DFT-HSE06 run on LiLa5Si4ON10 (P1) finished: calculated band gap E_g = 3.4 eV
DFT-HSE06 run on anti-Ruddlesden–Popper Ba4As2O (I4/mmm) finished: calculated band gap E_g = 1.3 eV
DFT-HSE06 run on CdNa4O3 (Cc, No. 9) finished: calculated band gap E_g = 2.4 eV
r²SCANh run on BaGe2O5 (Cmce) finished: calculated band gap E_g = 3.8 eV